Simulation summary

RPBE predicts that a single Cu adatom on one layer of pseudomorphic Ag on Pt(111) (remark: not checked against measurements; the added element's arrangement is assumed) has an E$_{a}$ for hopping along the fast-diffusion direction of 0.059 eV.
optB88-vdW//r²SCAN+rVV10 gives the reaction [C5H6O2]H* + Hf(MeCp)2Me(OMe) → [C5H6O2]Hf(MeCp)2(OMe)* + CH4 (Hf(MeCp)2Me(OMe) = methoxo(methyl)bis(methylcyclopentadienyl)hafnium) at a full inhibitor layer of acetylacetone (enol) (bound by Hacac → C5H7O2* + ½ H2; 2.5 per nm²) on clean Ru(0001) (supercell area of 1.57 nm²) (remark: not checked against measurements) a ΔE‡ relative to the separated reactants of 0.14 eV, an activation energy from the adsorbed state of 1.34 eV, a reaction energy from the separated reactants to the adsorbed products of -1.91 eV and a ΔE$_{r}$ for non-interacting reactants going to non-interacting products of -1.54 eV.
transition-state theory on HSE06-D3(BJ)//r²SCAN+rVV10 predicts that the reaction Ge-H* + ZnEt2 → Ge-ZnEt* + C2H6 (ligand exchange on a hydrogen-ended surface) on H-passivated Ge(100)-(2×1), each dimer atom bonded to one H (surface supercell of 1.28 nm²) (remark: not checked against measurements) has a log10(k/s⁻¹) from the adsorbed state at 100 °C of -3.0, a log10(k/s⁻¹) from the adsorbed state at 200 °C of 0.4, a log10(k/s⁻¹) from the adsorbed state at 300 °C of 2.5 and a log10(k/s⁻¹) from the adsorbed state at 400 °C of 4.1.
r²SCAN+rVV10 gives the band of the symmetric C-H stretch of CH3 bonded to C (one mode per cell) at the reacting site after the step EtSH → SEt* + H* (EtSH dissociates at a bond to H) on clean Co(0001) (simulation cell of 0.8 nm²) (remark: not checked against measurements; the product may have lower forms) an infrared intensity per cell for polarization perpendicular to the surface of 0.8 km/mol.
HISS predicts that an O vacancy holding two H in amorphous In-Ga oxide (In:Ga = 1:2) (mean over sites) (remark: a learned potential made the glass; not checked against measurements; a larger cell would probably lower r2SCAN's barrier at some sites) has a minimum single-hop activation energy for 2 M–H → H$_{2}$ (q = 0) of 2.21 eV and a lowest single-step barrier from two metal-bound H atoms to one metal-bound H and a hydroxyl in charge state 0 of 1.55 eV.
harmonic transition-state theory on rev-vdW-DF2 gives the reaction Al(CH3CH(CH2)CH3)* → Al* + CH3CH(CH2)CH3* on Al/Sc-terminated Al3Sc(111) precovered with 13.8 Al per nm² (A = 1.16 nm²) (remark: this method missed its lab check on clean surfaces' barriers) a log10 k$_{f}$(200 °C) in s⁻¹ of 3.9, a log10 k$_{f}$(300 °C) in s⁻¹ of 5.4, a log10 k$_{f}$(400 °C) in s⁻¹ of 6.5 and a log10(k$_{rev}$/s⁻¹) at 300 °C, per site at unit coverages of 8.8.
scalar-relativistic r²SCAN predicts that the Ni–Hf pair (neutral atoms, isolated) (lowest-energy state found, zero impact parameter, as a function of c.m. collision energy) (remark: not checked against measurements) has a minimum internuclear distance at a collision energy of 300 eV of 0.844 Å, a minimum internuclear distance at a collision energy of 1000 eV of 0.641 Å and a minimum internuclear distance at a collision energy of 3000 eV of 0.467 Å.
rev-vdW-DF2 gives the cyclic adsorbate CH(Si)CHCHCHCH on the silicon-terminated (011) facet of RhSi (MnP-type phase, lattice constants b < a < c) a smallest bond length between Si of the adsorbate and Rh of the surface of 2.30 Å, a nearest-neighbour distance from adsorbate Si to surface Si of 2.73 Å, a smallest bond length between C of the adsorbate and Si of the surface of 1.95 Å, a Si-C bond length of the adsorbed species of 2.00 Å and a d$_{max}$(C-C) within the adsorbate of 1.56 Å.
HSE06 on r²SCAN geometries gives an In atom (bonded to 6 O; 3.32 Å from the defect) at interstitial H (charge -1; as a hydroxyl; nearest metals Ga at 2.5 Å, In at 2.5 Å, In at 2.6 Å, In at 2.7 Å and Zn at 2.8 Å) in In-Ga-Zn oxide (amorphous, 1:1:4 metal atomic ratio) (remark: such values missed their lab check, which had only other elements; a learned potential made the glass; it may ionize in a larger cell; metals trap two of the electrons, and in HSE06 such forms are almost never as stable as charge +1; includes a lasting rearrangement of the glass) a nuclear quadrupole interaction constant C_Q(¹¹⁵In) of 236 MHz.
DD-PBE0 predicts that F_i in a-In-Zn-O (In:Zn = 1:1) (fluoride site at q = -1, bond lengths F–In 2.12 Å, F–Zn 2.27 and 2.38 Å, Fermi level at the CBM, relative to ½F$_{2}$) (remark: a learned potential made the glass; not checked against measurements; one site in one model) has a charged-state formation energy (q = -1) of -3.24 eV.
r²SCAN+rVV10 gives (diisopropylamino)silane adsorbed on SiOCH model surface of methylated a-SiO$_{2}$ (2.8 Si-CH$_{3}$/nm², 1.4 OH/nm²) (supercell area of 1.45 nm²) (remark: one patch of a glass that a learned potential made; the slab may have a lower form) a minimum interatomic distance between N of the adsorbed molecule and H of the substrate surface of 1.81 Å and a Q$_{Bader}$(adsorbate) of 0.07 e.
r²SCAN+rVV10 predicts that one H2O molecule in amorphous phase of Al$_{2}$O$_{3}$ (lowest-energy interstitial site of one cell, centre 1.59 Å from the nearest pristine host atom, shortest contact with the host H···O 1.64 Å, static configuration) (remark: a learned potential made the glass; bonds of the glass change; for the intact gas, which may also react with the glass) has a 7th highest harmonic normal-mode frequency of the gas species with the glass network fixed of 490 cm-1, a 8th highest harmonic normal-mode frequency of the gas species with the glass network fixed of 290 cm-1 and a 9th highest harmonic normal-mode frequency of the gas species with the glass network fixed of 280 cm-1.
HSE06-D3(BJ)//r²SCAN+rVV10 predicts that the reaction Cl* → Cl(g) (desorption of a radical) at a surface C atom on 4H-SiC(000-1) that is otherwise covered with H (neighbouring C site occupied by H, cell area 0.98 nm²) (remark: not checked against measurements) has an E$_{des}$ of 3.78 eV.
r2SCAN meta-GGA predicts that a Ga atom (neighbours O at 1.82, 1.84, 1.86 and 1.88 Å; nearest metal Zn at 2.80 Å; 2.32 Å from the defect) at an O vacancy (charge +1; the missing O was bonded to 1 Ga and 3 Zn; nearest metals Zn at 1.4 Å, Zn at 2.1 Å, Zn at 2.2 Å, Ga at 2.3 Å and Zn at 3.4 Å) in amorphous Ga-Zn oxide (Ga:Zn = 1:5) (remark: not checked against measurements; a learned potential made the glass; this method's Ga and In couplings were 30 to 70% too small in two measured radicals; the isotropic part lacks core polarization; this form is never the stable one in HSE06) has an A$_{iso}$(⁶⁹Ga) of -36.8 MHz, a smallest-magnitude principal value of the ⁶⁹Ga hyperfine tensor of -35.4 MHz, a principal value of A(⁶⁹Ga) with the second-largest magnitude of -37.4 MHz and a ⁶⁹Ga hyperfine principal value (largest in magnitude) of -37.7 MHz.
CCSD(T)//ωB97X-D3(BJ) predicts that dissociative electron capture by InI to give In + I⁻ in the gas phase (remark: not checked against measurements) has a 0 K thermochemical limit for the reaction of 0.20 eV.
DFT-LDA predicts that polar orthorhombic Hf$_{0.75}$Zr$_{0.25}$O$_{2}$ (space group Pca2₁) (stress-free, single Hf$_{24}$Zr$_{8}$O$_{64}$ special quasirandom structure, collective polarization reversal through the nonpolar tetragonal intermediate) (remark: not checked against measurements) has an energy barrier for polarization reversal of 67.3 meV per formula unit and a ½ΔP on switching, c-axis component of 56.7 μC/cm².